{"formula": "Mn2Ga3", "sg": "P-3m1", "case": "spins ferromagnetic", "xc": "BEEF-vdW", "density of states within about 0.4 eV of the Fermi level [states/eV per atom]": 0.728, "spin polarisation near the Fermi level [%]": 10.51, "largest spin moment on one atom [μB]": 1.855}
{"formula": "W5Ti7", "sg": "Cmmm, #65", "xc": "r2SCAN meta-GGA", "density of states within about 0.4 eV of the Fermi level [states/eV per atom]": 1.318}
{"formula": "Nb5MoC3N3", "sg": "P3m1", "xc": "EV93", "density of states within about 0.4 eV of the Fermi level [states/eV per atom]": 0.406}
{"formula": "D024 Pt3Ti", "case": "[0001]–[11-20] shear strain: +3.38%", "xc": "HSE06 hybrid DFT", "density of states within about 0.4 eV of the Fermi level [states/eV per atom]": 0.240}
{"formula": "GaIn2As3", "sg": "C2/m, #12", "case": "at p = 2 GPa", "xc": "r²SCAN-L", "density of states within about 0.4 eV of the Fermi level [states/eV per atom]": 0.302}
{"formula": "Ga2Fe2O5", "sg": "P-3m1, #164", "case": "treated as non-magnetic", "xc": "r²SCAN+rVV10", "density of states within about 0.4 eV of the Fermi level [states/eV per atom]": 0.910, "energy relative to the ferromagnetic start [meV per Fe atom]": 1314}
{"formula": "Ni3CrTe4", "sg": "R3m, #160", "case": "parallel (FM) spin order", "xc": "GGA-PBEsol", "density of states within about 0.4 eV of the Fermi level [states/eV per atom]": 0.757, "spin polarisation near the Fermi level [%]": -13.29, "largest spin moment on one atom [μB]": 1.097}
{"formula": "WPt6Ti5", "sg": "Cmmm", "case": "on the lattice of WRu6Ti5", "xc": "GGA-PBEsol", "density of states within about 0.4 eV of the Fermi level [states/eV per atom]": 0.922}
{"formula": "Zr2TiPt4Si4", "sg": "Immm", "case": "+2.4% uniaxial strain along [010]", "xc": "r²SCAN+SOC", "density of states within about 0.4 eV of the Fermi level [states/eV per atom]": 0.354}
{"formula": "Pd4MnSc5", "sg": "P4/mmm, #123", "case": "AFM, alternating (100) planes", "xc": "MS0", "density of states within about 0.4 eV of the Fermi level [states/eV per atom]": 0.751}
{"formula": "Ag4Pd7", "sg": "C2/m, #12", "xc": "OFR2", "density of states within about 0.4 eV of the Fermi level [states/eV per atom]": 0.961}
{"formula": "MoW2SiC4", "sg": "P3m1, #156", "case": "P3m1 site ordering, fraction of unlike pairs = 40%", "xc": "r2SCAN meta-GGA", "density of states within about 0.4 eV of the Fermi level [states/eV per atom]": 0.537, "energy relative to the P3m1 order with 20% unlike pairs [meV/atom]": 2.342}
{"formula": "Mn4HgO5", "sg": "I4/m", "case": "spins alternating (001) planes", "xc": "GGA-PBEsol", "density of states within about 0.4 eV of the Fermi level [states/eV per atom]": 0.297, "largest spin moment on one atom [μB]": 4.188, "energy relative to the ferromagnetic start [meV per Mn atom]": -93.65}
{"formula": "InTi4As3", "sg": "P63/mmc, #194", "xc": "r2SCAN meta-GGA", "density of states within about 0.4 eV of the Fermi level [states/eV per atom]": 0.646, "shear modulus (Hill average) [GPa]": 59.78, "Young's modulus (Hill average) [GPa]": 151.5, "elastic constant C11 [GPa]": 168.8, "elastic constant C12 [GPa]": 70.71, "elastic constant C13 [GPa]": 82.99}
{"formula": "InAuNi2", "sg": "P42/mmc, #131", "xc": "MGGAC", "density of states within about 0.4 eV of the Fermi level [states/eV per atom]": 0.596}
{"formula": "CuCoBa2N2", "sg": "Pmmm, #47", "xc": "GGA-PBEsol", "density of states within about 0.4 eV of the Fermi level [states/eV per atom]": 0.581, "largest spin moment on one atom [μB]": 0.804}
{"formula": "Mn3Sr2Sb2O2", "sg": "I4/mmm, #139", "case": "treated as non-magnetic", "xc": "MS-PBEl", "density of states within about 0.4 eV of the Fermi level [states/eV per atom]": 0.965}
{"formula": "Sn2InPd3", "sg": "P6/mmm, #191", "case": "P6/mmm site ordering, fraction of unlike pairs = 60%", "xc": "BLYP", "density of states within about 0.4 eV of the Fermi level [states/eV per atom]": 0.367}
{"formula": "Ga3Al3Rh4Ir2", "sg": "Pmmm, #47", "xc": "HSE12", "remark": "doubtful: the average over energy may be far from the value at the Fermi level itself, and can even change the other way", "density of states within about 0.4 eV of the Fermi level [states/eV per atom]": 0.195}
{"formula": "Ni2Li", "sg": "Imma, #74", "xc": "GGA-PBEsol", "density of states within about 0.4 eV of the Fermi level [states/eV per atom]": 0.974, "spin polarisation near the Fermi level [%]": -44.20, "highest zone-centre vibration of the computed cell [cm⁻¹]": 550.1, "largest spin moment on one atom [μB]": 0.442}
{"formula": "Pt3SnTe8", "sg": "P-3m1, #164", "case": "+2% biaxial (0001) strain at constant perpendicular cell length", "xc": "r²SCAN+D3(BJ)", "density of states within about 0.4 eV of the Fermi level [states/eV per atom]": 0.367, "energy relative to the unstrained cell [meV/atom]": 11.39, "mean in-plane stress, positive in tension [GPa]": 3.329}
{"formula": "CuAl3W10Ti2", "sg": "Fmm2, #42", "case": "+4.5% biaxial (001) strain at constant perpendicular cell length", "xc": "HISS", "density of states within about 0.4 eV of the Fermi level [states/eV per atom]": 0.576}
{"formula": "BaSrCdLaTe4", "sg": "Imma", "case": "Imma order with 100% unlike pairs", "xc": "SG4", "density of states within about 0.4 eV of the Fermi level [states/eV per atom]": 0.561}
{"formula": "AlB2-type MnB2", "sg": "P6/mmm, #191", "case": "[1-100]–[0001] shear strain: +3.38%", "xc": "DFT-LDA", "density of states within about 0.4 eV of the Fermi level [states/eV per atom]": 0.298, "largest spin moment on one atom [μB]": 2.166, "lab value": "unstrained MnB2 (P6/mmm): ordered moment 2.6 μB (for Mn, 77 K)"}